{"compound": "antimony incorporated at one Si lattice site 0.5 Å beneath the Si-terminated (112) surface of WSi2 (tetragonal)", "method": "RPBE on rescaled rev-vdW-DF2 geometries", "remark": "the same calculation in rev-vdW-DF2 missed its lab check on pure metals", "substitution energy of Sb for Si (Sb referenced to gas-phase SbH3 minus 3/2 H2, Si to solid Si) [eV]": -0.98, "impurity segregation energy, E(this site) − E(same site type 4.4 Å deep) [eV]": -2.07}
{"compound": "C-doped Ir(100) (one substitutional C in the topmost layer)", "system": "C displaced from the lattice site after relaxation", "method": "rev-vdW-DF2", "remark": "this method missed its lab check on pure metals; the real surface reconstructs, unlike this one", "energy cost of replacing one iridium atom by carbon, relative to gaseous CH4 less 2 H2 and to solid iridium [eV]": 1.74, "impurity segregation energy, E(this site) − E(same site type 3.8 Å deep) [eV]": -2.68}
{"compound": "PtSi(011) slab with one Mo atom substituted at the Pt site 4.0 Å below its Si-terminated surface", "system": "cell edges b₀ < a₀ < c₀", "method": "rev-vdW-DF2", "remark": "this method missed its lab check on pure metals", "E_sub (Mo replacing Pt, solid Mo and Pt as references) [eV]": 0.87}
{"compound": "Si-terminated C54 TiSi2(111) slab with As substituted at one Si site 4.4 Å below the surface", "system": "unit cell with a < b < c", "method": "r2SCAN+rVV10 on rescaled rev-vdW-DF2 geometries", "remark": "the same calculation in rev-vdW-DF2 missed its lab check on pure metals; the clean surface is partly reconstructed", "substitution energy of As for Si (As referenced to gas-phase AsH3 minus 3/2 H2, Si to solid Si) [eV]": -0.56}
{"compound": "In in place of one Rh atom 0.7 Å below the stepped Rh(211) surface", "method": "BEEF-vdW on rescaled rev-vdW-DF2 geometries", "remark": "the same calculation in rev-vdW-DF2 missed its lab check on pure metals", "substitution energy of In for Rh (In referenced to gas-phase InH3 minus 3/2 H2, Rh to solid Rh) [eV]": -3.60, "impurity segregation energy, E(this site) − E(same site type 4.5 Å deep) [eV]": -1.43}
{"compound": "one carbon atom incorporated on the cobalt sublattice of CoAl at 0.2 Å below the Al/Co-terminated (110) face", "system": "C displaced from the lattice site after relaxation", "method": "rev-vdW-DF2", "remark": "this method missed its lab check on pure metals", "substitution energy with C referenced to gas-phase CH4 minus 2 H2 and Co to ferromagnetic bulk Co [eV]": 3.07, "impurity segregation energy, E(this site) − E(same site type 4.1 Å deep) [eV]": -2.11}
{"compound": "C in place of one Ta atom in the top plane of the Ta(110) surface", "system": "C relaxes off the site", "method": "rev-vdW-DF2", "remark": "this method missed its lab check on pure metals", "energy cost of replacing one tantalum atom by carbon, relative to gaseous CH4 less 2 H2 and to solid tantalum [eV]": 1.38, "impurity segregation energy, E(this site) − E(same site type 4.6 Å deep) [eV]": -1.52}
{"compound": "Ge in place of one Al atom 2.3 Å below the Al-terminated θ-CuAl2(001) surface", "method": "r2SCAN+rVV10 on rescaled rev-vdW-DF2 geometries", "remark": "the same calculation in rev-vdW-DF2 missed its lab check on pure metals", "E_sub (Ge replacing Al, solid Ge and Al as references) [eV]": 0.66}
{"compound": "single platinum atom substituted into the copper lattice 3.7 Å beneath the (110) face", "method": "RPBE on rescaled rev-vdW-DF2 geometries", "remark": "the same calculation in rev-vdW-DF2 missed its lab check on pure metals", "E_sub (Pt replacing Cu, solid Pt and Cu as references) [eV]": -0.63}
{"compound": "Sn in place of one Si atom 1.9 Å below the Co/Si-terminated CoSi2(110) surface", "method": "RPBE on rescaled rev-vdW-DF2 geometries", "remark": "the same calculation in rev-vdW-DF2 missed its lab check on pure metals", "ΔE_sub for host + α-Sn(s) → Sn-substituted host + Si(s) [eV]": 1.64, "impurity segregation energy, E(this site) − E(same site type 3.8 Å deep) [eV]": -0.07}
{"compound": "Cu in place of one Nb atom 4.6 Å below the Nb(110) surface", "method": "BEEF-vdW on rescaled rev-vdW-DF2 geometries", "remark": "the same calculation in rev-vdW-DF2 missed its lab check on pure metals", "E_sub (Cu replacing Nb, solid Cu and Nb as references) [eV]": 0.43}
{"compound": "(112) slab of tetragonal MoSi2 with one Zr atom substituted at the Mo site 5.0 Å below its Si-terminated surface", "method": "rev-vdW-DF2", "remark": "this method missed its lab check on pure metals", "E_sub (Zr replacing Mo, solid Zr and Mo as references) [eV]": 1.05}